DFT results

ScAlO3 (scandium orthoaluminate) (P2_1/m)
functional: r2SCAN + spin-orbit coupling
valence-band spin splitting: 0.00 meV
k-linear spin-splitting coefficient of the valence band: 0.00 eV Å
conduction band spin-splitting energy: 0.00 meV
spin-splitting coefficient α for conduction electrons: 0.00 eV Å

C7H7N3O (P2_1/c)
functional: r2SCAN + spin-orbit coupling
valence-band spin splitting: 0.00 meV
k-linear spin-splitting coefficient of the valence band: 0.00 eV Å
conduction band spin-splitting energy: 0.00 meV
spin-splitting coefficient α for conduction electrons: 0.00 eV Å

C10H10BiBr5N2 (P-1)
functional: r2SCAN + spin-orbit coupling
valence-band spin splitting: 0.00 meV
k-linear spin-splitting coefficient of the valence band: 0.00 eV Å
conduction band spin-splitting energy: 0.00 meV
spin-splitting coefficient α for conduction electrons: 0.00 eV Å

K2Sr3I8 (C2/m)
functional: r2SCAN + spin-orbit coupling
valence-band spin splitting: 0.00 meV
k-linear spin-splitting coefficient of the valence band: 0.00 eV Å
conduction band spin-splitting energy: 0.00 meV
spin-splitting coefficient α for conduction electrons: 0.00 eV Å

Fr4Br3Cl (Pm-3m)
functional: r2SCAN + spin-orbit coupling
valence-band spin splitting: 0.00 meV
k-linear spin-splitting coefficient of the valence band: 0.00 eV Å
conduction band spin-splitting energy: 0.00 meV
spin-splitting coefficient α for conduction electrons: 0.00 eV Å

Cs2TiP2 (Ibam)
functional: r2SCAN + spin-orbit coupling
valence-band spin splitting: 0.00 meV
k-linear spin-splitting coefficient of the valence band: 0.00 eV Å
conduction band spin-splitting energy: 0.00 meV
spin-splitting coefficient α for conduction electrons: 0.00 eV Å

CaYCuTeS2 (Cmcm)
functional: r2SCAN + spin-orbit coupling
valence-band spin splitting: 0.00 meV
k-linear spin-splitting coefficient of the valence band: 0.00 eV Å
conduction band spin-splitting energy: 0.00 meV
spin-splitting coefficient α for conduction electrons: 0.00 eV Å

Na3O(OH) (Ima2)
functional: r2SCAN + spin-orbit coupling
valence-band spin splitting: 2 meV
conduction band spin-splitting energy: 0.00 meV

CeBr2Cl2 (P2/c)
functional: r2SCAN + spin-orbit coupling
valence-band spin splitting: 0.00 meV
k-linear spin-splitting coefficient of the valence band: 0.00 eV Å
conduction band spin-splitting energy: 0.00 meV
spin-splitting coefficient α for conduction electrons: 0.00 eV Å

RbScSe4 (P4/nbm)
functional: r2SCAN + spin-orbit coupling
valence-band spin splitting: 0.00 meV
k-linear spin-splitting coefficient of the valence band: 0.00 eV Å
conduction band spin-splitting energy: 0.00 meV
spin-splitting coefficient α for conduction electrons: 0.00 eV Å

TlHgBrF2 (P2_1/m)
functional: r2SCAN + spin-orbit coupling
valence-band spin splitting: 0.00 meV
k-linear spin-splitting coefficient of the valence band: 0.00 eV Å
conduction band spin-splitting energy: 0.00 meV
spin-splitting coefficient α for conduction electrons: 0.00 eV Å

KCu(SO4)2 (C2/m)
functional: r2SCAN + spin-orbit coupling
valence-band spin splitting: 0.00 meV
k-linear spin-splitting coefficient of the valence band: 0.00 eV Å
conduction band spin-splitting energy: 0.00 meV
spin-splitting coefficient α for conduction electrons: 0.00 eV Å

Cs2Li2P2Se6 (C2/m)
functional: r2SCAN + spin-orbit coupling
valence-band spin splitting: 0.00 meV
k-linear spin-splitting coefficient of the valence band: 0.00 eV Å
conduction band spin-splitting energy: 0.00 meV
spin-splitting coefficient α for conduction electrons: 0.00 eV Å

MgCdTeSe (R3m)
functional: r2SCAN + spin-orbit coupling
valence-band spin splitting: 0.00 meV
conduction band spin-splitting energy: 0.00 meV
spin-splitting coefficient α for conduction electrons: 0.06 eV Å

Ba3GeO (Imma)
functional: r2SCAN + spin-orbit coupling
valence-band spin splitting: 0.00 meV
k-linear spin-splitting coefficient of the valence band: 0.00 eV Å
conduction band spin-splitting energy: 0.00 meV
spin-splitting coefficient α for conduction electrons: 0.00 eV Å

C12H18F4O6 (P2_12_12)
functional: r2SCAN + spin-orbit coupling
valence-band spin splitting: 1 meV
conduction band spin-splitting energy: 0.00 meV

K2U2O7 (potassium diuranate) (P2_1/c)
functional: r2SCAN + spin-orbit coupling
valence-band spin splitting: 0.00 meV
k-linear spin-splitting coefficient of the valence band: 0.00 eV Å
conduction band spin-splitting energy: 0.00 meV
spin-splitting coefficient α for conduction electrons: 0.00 eV Å

Sr2LaGaSe5 (Cmc21)
functional: r2SCAN + spin-orbit coupling
valence-band spin splitting: 0.00 meV
k-linear spin-splitting coefficient of the valence band: 0.14 eV Å
conduction band spin-splitting energy: 0.00 meV
spin-splitting coefficient α for conduction electrons: 0.16 eV Å

In3SbS6 (P2_1/m)
functional: r2SCAN + spin-orbit coupling
valence-band spin splitting: 0.00 meV
k-linear spin-splitting coefficient of the valence band: 0.00 eV Å
conduction band spin-splitting energy: 0.00 meV
spin-splitting coefficient α for conduction electrons: 0.00 eV Å

BaAgScS3 (P2_1/m)
functional: r2SCAN + spin-orbit coupling
valence-band spin splitting: 0.00 meV
k-linear spin-splitting coefficient of the valence band: 0.00 eV Å
conduction band spin-splitting energy: 0.00 meV
spin-splitting coefficient α for conduction electrons: 0.00 eV Å

Na4Be2SnSi6O18·2H2O (C2/c)
functional: r2SCAN + spin-orbit coupling
valence-band spin splitting: 0.00 meV
k-linear spin-splitting coefficient of the valence band: 0.00 eV Å
conduction band spin-splitting energy: 0.00 meV
spin-splitting coefficient α for conduction electrons: 0.00 eV Å

Na6ZnBr6Cl2 (Fm-3m)
functional: r2SCAN + spin-orbit coupling
valence-band spin splitting: 0.00 meV
k-linear spin-splitting coefficient of the valence band: 0.00 eV Å
conduction band spin-splitting energy: 0.00 meV
spin-splitting coefficient α for conduction electrons: 0.00 eV Å

C13H16N4O2 (P-1)
functional: r2SCAN + spin-orbit coupling
valence-band spin splitting: 0.00 meV
k-linear spin-splitting coefficient of the valence band: 0.00 eV Å
conduction band spin-splitting energy: 0.00 meV
spin-splitting coefficient α for conduction electrons: 0.00 eV Å

SnF2 (P-3m1)
functional: r2SCAN + spin-orbit coupling
valence-band spin splitting: 0.00 meV
k-linear spin-splitting coefficient of the valence band: 0.00 eV Å
conduction band spin-splitting energy: 0.00 meV
spin-splitting coefficient α for conduction electrons: 0.00 eV Å

LiBa2Ge3 (Fddd)
functional: r2SCAN + spin-orbit coupling
valence-band spin splitting: 0.00 meV
k-linear spin-splitting coefficient of the valence band: 0.00 eV Å
conduction band spin-splitting energy: 0.00 meV
spin-splitting coefficient α for conduction electrons: 0.00 eV Å

TlOCl (thallium(III) oxychloride) (Pmmn)
functional: r2SCAN + spin-orbit coupling
valence-band spin splitting: 0.00 meV
k-linear spin-splitting coefficient of the valence band: 0.00 eV Å
conduction band spin-splitting energy: 0.00 meV
spin-splitting coefficient α for conduction electrons: 0.00 eV Å

Cs2NbSBr5 (I4mm)
functional: r2SCAN + spin-orbit coupling
valence-band spin splitting: 0.00 meV
conduction band spin-splitting energy: 0.00 meV

C10H9NO (P2_1)
functional: r2SCAN + spin-orbit coupling
valence-band spin splitting: 0.00 meV
conduction band spin-splitting energy: 0.00 meV

C10H16Li4N2O10 (P-1)
functional: r2SCAN + spin-orbit coupling
valence-band spin splitting: 0.00 meV
k-linear spin-splitting coefficient of the valence band: 0.00 eV Å
conduction band spin-splitting energy: 0.00 meV
spin-splitting coefficient α for conduction electrons: 0.00 eV Å

CsYCdTe3 (Cmcm)
functional: r2SCAN + spin-orbit coupling
valence-band spin splitting: 0.00 meV
k-linear spin-splitting coefficient of the valence band: 0.00 eV Å
conduction band spin-splitting energy: 0.00 meV
spin-splitting coefficient α for conduction electrons: 0.00 eV Å

NaTlSe (Pnma)
functional: r2SCAN + spin-orbit coupling
valence-band spin splitting: 0.00 meV
k-linear spin-splitting coefficient of the valence band: 0.00 eV Å
conduction band spin-splitting energy: 0.00 meV
spin-splitting coefficient α for conduction electrons: 0.00 eV Å

NaLiScF5 (C2/c)
functional: r2SCAN + spin-orbit coupling
valence-band spin splitting: 0.00 meV
k-linear spin-splitting coefficient of the valence band: 0.00 eV Å
conduction band spin-splitting energy: 0.00 meV
spin-splitting coefficient α for conduction electrons: 0.00 eV Å